| Crystal | Space group | Method | Remark | E_form [eV/atom] | experiment |
|---|---|---|---|---|---|
| Co2CuNi | #187 | SevenNet-0 (machine-learned potential) | - | 0.1 | - |
| AlInNSb | #156 | DFT (LDA) | doubtful: it includes the strain energy of another functional's geometry | -0.1 | - |
| O13Pb4Sn2Ta2 | #44 | optB88-vdW | - | -2.1 | - |
| BaCaNb2O6 | #123 | DFT (PBEsol) | doubtful: it includes the strain energy of another functional's geometry | -2.8 | - |
| Cd2STe6Zn5 | #160 | PBE+D3 | doubtful: it includes the strain energy of another functional's geometry | -0.4 | - |
| CoVSe4 | Cmmm | TPSS | doubtful: it includes the strain energy of another functional's geometry | -0.3 | - |
| PdNiGe | P4/nmm | WC | doubtful: it includes the strain energy of another functional's geometry | -0.5 | - |
| Co4Cu2NiRu | #10 | DFT (PBEsol) | - | 0.2 | - |
| CGe4Si3Sn2 | #160 | DFT (r2SCAN) | doubtful: it includes the strain energy of another functional's geometry | 0.4 | - |
| ordered Sn0.125Si0.375Ge0.5 | #156 | SevenNet-0 (machine-learned potential) | - | 0.0 | - |
| ZrSiO4 (zirconium orthosilicate) | #3 | DFT (LDA) | doubtful: it includes the strain energy of another functional's geometry | -3.2 | ZrSiO4 (phase not stated): formation enthalpy -3.493 eV/atom (298 K) |
| FeNbSe4 | #187 | DFT (LDA) | doubtful: it includes the strain energy of another functional's geometry | -0.5 | - |
| O8Ti3V | #12 | DFT (PBEsol) | - | -2.9 | - |
| N5NbTi4 | #12 | DFT (r2SCAN) | - | -1.8 | - |
| Ge4Ni2PdRu | #6 | DFT (PBE) | - | -0.3 | - |
| MgSnN2 (magnesium tin nitride) | #187 | PET-OMat-S (machine-learned potential) | - | -0.2 | - |
| monoclinic zirconium oxide | - | DFT (r2SCAN) | - | -3.7 | formation enthalpy -1100.6 kJ/mol (baddeleyite, 298 K) |
| NbSnTe6Ti | #8 | PBE+D3(BJ) | - | -0.4 | - |
| O6RuSr2Zr | #87 | DFT (r2SCAN) | doubtful: it includes the strain energy of another functional's geometry | -2.9 | - |
| O6PbY2Zr | #155 | DFT (PBEsol) | - | -2.9 | - |
| ordered Sn0.5Ge0.5O2 | #44 | DFT (PBEsol) | doubtful: it includes the strain energy of another functional's geometry | -1.7 | - |
| Dy2Ni2Si | #43 | DFT (PBE) | - | -0.7 | - |
| GeO8SiZr2 | #82 | DFT (PBE) | - | -2.8 | - |
| ordered Mg0.5Hg0.5Se5 | #12 | WC | doubtful: it includes the strain energy of another functional's geometry | -0.1 | - |